At the PET-MAD-S 1.6 (machine-learned potential) level, the trigonal Cd2AsCl(11-20) surface (P3m1) (film 4.4 angstroms in thickness) shows a surface energy γ of 0.2 J/m².

At the DFT-PBE level, the (0001) surface of alpha-Ga2O3 (R-3c) (9.0 Å film) (remark: doubtful: it includes the strain energy of another functional's geometry) shows a surface energy γ of 1.3 J/m².

At the bond-order (force field) level, the ZnTe(110) surface (film 8.7 angstroms in thickness) shows a surface energy γ of 0.7 J/m². In the lab, it shows a surface energy of 0.56 J/m² ((110) face, fracture energy, fracture experiments).

At the PET-MAD-S 1.6+D3(BJ) (machine-learned potential) level, the tetragonal In5As4Sb(100) surface (I-4m2) (film 4.4 angstroms in thickness) shows a surface energy γ of 0.6 J/m².

At the PET-OMat-S (machine-learned potential) level, the orthorhombic PdPtSi2(100) surface (Pmn21) (film 7.2 angstroms in thickness) shows a surface energy γ of 1.3 J/m².

According to DFT-r2SCAN, the chalcopyrite BeSiAs2(110) surface (film 7.5 angstroms in thickness) has a surface energy γ of 1.0 J/m².

At the DFT-PBEsol level, the C54-TiSi2(100) surface (film 6.0 angstroms in thickness) shows a surface energy γ of 2.4 J/m².

At the DFT-r2SCAN level, the (010) surface of Zr3TiN2 (Amm2) (11.5 Å film) shows a surface energy γ of 2.3 J/m².

At the MACE-MPA-0 (machine-learned potential) level, the (001) surface of NiB (Cmcm) (10.4 Å film) shows a surface energy γ of 2.8 J/m².

According to DFT-PBE, the orthorhombic AlNaAsI(110) surface (Fmmm) (film 8.8 angstroms in thickness) has a surface energy γ of 0.2 J/m².

At the DFT-PBEsol level, the rhombohedral AlCo(11-20) surface (R-3m) (film 6.8 angstroms in thickness) (remark: doubtful: it includes the strain energy of another functional's geometry) shows a surface energy γ of 2.1 J/m².

According to MACE-MPA-0+D3(BJ) (machine-learned potential), the trigonal AlGaN2(11-20) surface (P3m1) (film 4.7 angstroms in thickness) has a surface energy γ of 2.3 J/m².